Simulation summary

- Zr3Ni4Bi4 [I-42m, tetragonal]: r2SCAN meta-GGA frequency of the strongest IR mode 222 1/cm, IR intensity of the most intense mode 1123 km/mol, summed IR intensity ΣI_IR 2615 km/mol, highest infrared-active longitudinal optical mode frequency 239 1/cm
- BaCrF5 [P2_12_12_1, orthorhombic]: r2SCAN+U and HSE06 frequency of the strongest IR mode 531 1/cm, IR intensity of the most intense mode 406 km/mol, summed IR intensity ΣI_IR 1860 km/mol, highest infrared-active longitudinal optical mode frequency 637 1/cm
- Ba2IrNbO6 [Fm-3m, cubic]: r2SCAN meta-GGA frequency of the strongest IR mode 532 1/cm, IR intensity of the most intense mode 7929 km/mol, summed IR intensity ΣI_IR 14107 km/mol, highest infrared-active longitudinal optical mode frequency 701 1/cm
- strontium amide [I4_1/amd, tetragonal]: r2SCAN meta-GGA frequency of the strongest IR mode 225 1/cm, IR intensity of the most intense mode 758 km/mol, summed IR intensity ΣI_IR 1493 km/mol, highest infrared-active longitudinal optical mode frequency 3461 1/cm